Simulation summary

1. clean GaN(10-10), surface Ga atom (bonded to 3 N, and to O of the adsorbate; level with the adsorbate-free surface's top heavy atom; Ga-N 1.91 to 1.98 Å, Ga-adsorbate O 1.87 Å) beside reacted hexafluoroacetylacetone (enol) (split into C5HF6O2 (on Ga and N) and H (on N)), θ = 1.01 nm⁻²: r²SCAN ΔSCF on r²SCAN+rVV10 geometries (remark: its lab check passed, but had no case like this; other products may be lower) core-level Ga 2p3/2 binding-energy shift (relative to the substrate's own line) 0.76 eV, initial-state part of the Ga 2p3/2 shift (relative to the substrate's own line) 0.46 eV, final-state (screening) part of the Ga 2p3/2 shift (relative to the substrate's own line) 0.30 eV
2. β-Si3N4(10-10) with 4.5 NH2 and 4.5 NH per nm², Ga atom (bonded to 3 C, and to N of the surface) of intact adsorbed GaMe3, coverage 0.76 per nm²: r²SCAN ΔSCF on r²SCAN+rVV10 geometries (remark: not checked against measurements) core-level Ga 2p3/2 binding-energy shift (relative to Ga bonded to 3 C in gaseous GaMe3) -2.74 eV, initial-state part of the Ga 2p3/2 shift (relative to Ga bonded to 3 C in gaseous GaMe3) -1.54 eV, final-state (screening) part of the Ga 2p3/2 shift (relative to Ga bonded to 3 C in gaseous GaMe3) -1.20 eV
3. bare a-InGaZnO₄ surface, surface Ga atom (bonded to 3 O, and to N of the adsorbate; 2.6 Å below the adsorbate-free surface's top heavy atom) beside the adsorbed product of the step Hf(NMe2)3* → Hf(NMe2)2* + NMe2* (earlier: Hf(NMe2)4 dissociates at its bond to NMe2), θ = 0.86 nm⁻²: r²SCAN ΔSCF on r²SCAN+rVV10 geometries (remark: its lab check passed, but had no case like this; one small patch, and a learned potential made the glass; the product may have lower forms) core-level Ga 2p3/2 binding-energy shift (relative to the substrate's own line) 0.24 eV, initial-state part of the Ga 2p3/2 shift (relative to the substrate's own line) 0.20 eV, final-state (screening) part of the Ga 2p3/2 shift (relative to the substrate's own line) 0.04 eV
4. clean In₀.₅Ga₀.₅As(110), surface Ga atom (bonded to 3 As, and to Cl of the adsorbate; 0.6 Å below the adsorbate-free surface's top heavy atom) beside intact adsorbed HfCl4, θ = 0.69 nm⁻²: HSE06 ΔSCF on r²SCAN+rVV10 geometries (remark: its lab check passed, but had no case like this; the alloy is an ordered stand-in) core-level Ga 2p3/2 binding-energy shift (relative to the substrate's own line) 0.06 eV
5. pristine β-Ga₂O₃(010), surface Ga atom (bonded to 3 O, and to Cl of the adsorbate; 0.2 Å below the adsorbate-free surface's top heavy atom) beside intact adsorbed HfCl4, θ = 0.73 nm⁻²: HSE06 ΔSCF on r²SCAN+rVV10 geometries (remark: its lab check passed, but had no case like this; the surface is metastable, as it has a lower form; at best metastable, as a reacted form is lower; a bond of the surface opens) core-level Ga 2p3/2 binding-energy shift (relative to the substrate's own line) 0.25 eV
6. AlN(10-10) surface with every topmost Al capped by one OH and every topmost N by one H, Ga atom (bonded to 3 C, and to O of the surface) of intact adsorbed GaMe3, θ = 1.08 nm⁻²: r²SCAN ΔSCF on r²SCAN+rVV10 geometries (remark: not checked against measurements; the surface is metastable, as it has a lower form) core-level Ga 2p3/2 binding-energy shift (relative to Ga bonded to 3 C in gaseous GaMe3) -2.14 eV, initial-state part of the Ga 2p3/2 shift (relative to Ga bonded to 3 C in gaseous GaMe3) -1.11 eV, final-state (screening) part of the Ga 2p3/2 shift (relative to Ga bonded to 3 C in gaseous GaMe3) -1.03 eV
7. bare GaAs(110), surface Ga atom (bonded to 3 As, and to C of the adsorbate; 0.3 Å below the adsorbate-free surface's top heavy atom) beside intact adsorbed AlMe3, coverage 0.74 per nm²: HSE06 ΔSCF on r²SCAN+rVV10 geometries (remark: its lab check passed, but had no case like this) core-level Ga 2p3/2 binding-energy shift (relative to the substrate's own line) -0.37 eV